DFT results

| compound | space group | method | mean longitudinal polar phonon [meV] |
|---|---|---|---|
| La2O2(CN2) | P63/mmc | r2SCAN meta-GGA | 60 |
| MgCaS₂ | #166 | r2SCAN meta-GGA | 47 |
| BeZn₃Se₄ | #215 | r2SCAN meta-GGA | 35 |
| VNbSrO₆ | #143 | r2SCAN meta-GGA | 64 |
| HfSnO4 | I41md | r2SCAN meta-GGA | 73 |
| IrSb₃ | #204 | r2SCAN meta-GGA | 21 |
| LaCaON | #123 | r2SCAN meta-GGA | 62 |
| ZnSmPO | #166 | r2SCAN meta-GGA | 48 |
| SiAs₄Se₈ | #216 | r²SCAN+rVV10 and r²SCAN | 22 |
| MgCd2Te3 | Cc | r²SCAN+rVV10 and r²SCAN | 23 |
| SnBi₄Se₇ | #164 | r²SCAN+rVV10 and r²SCAN | 18 |
| Hg₂BaO₂Cl₂ | #127 | r2SCAN meta-GGA | 26 |
| Sn3(PO4)F3 | R3 | r2SCAN meta-GGA | 39 |
| 2H-WS₂ | - | r²SCAN+rVV10 and r²SCAN | 46 |
| CrMg₂SrN₄ | #31 | r2SCAN meta-GGA | 70 |
| TaBiO₄ | #52 | r2SCAN meta-GGA | 64 |
| wurtzite BeTe | - | r2SCAN meta-GGA | 61 |
| Ga2Te2S | Imm2 | r²SCAN+rVV10 and r²SCAN | 26 |
| BiCuSF2 | Cmcm | r2SCAN meta-GGA | 28 |
| CaGeO₃ perovskite | #62 | r2SCAN meta-GGA | 78 |
| Cd₂P₃I | #15 | r2SCAN meta-GGA | 14 |
| Cd₂HgSeS₂ | #36 | r²SCAN+rVV10 and r²SCAN | 25 |
| SnNa₄S₄ | #114 | r2SCAN meta-GGA | 32 |
| ScCuSrS₃ | #63 | r2SCAN meta-GGA | 36 |
| Sc₂Se₂S | #71 | r2SCAN meta-GGA | 41 |
| 2H delafossite GaCuO₂ | - | r2SCAN meta-GGA | 71 |
| BaY2Se4 | Pnma | r²SCAN+rVV10 and r²SCAN | 27 |
| ScYBa₂S₅ | #36 | r²SCAN+rVV10 and r²SCAN | 34 |
| Bi₂Pd₄Zr₃Sb₂ | #121 | r2SCAN meta-GGA | 24 |
| Ti₂La₂O₇ | #12 | r2SCAN meta-GGA | 68 |
| MgInGaSe4 | I-4 | r²SCAN+rVV10 and r²SCAN | 30 |
| LiSrP | P63/mmc | r2SCAN meta-GGA | 33 |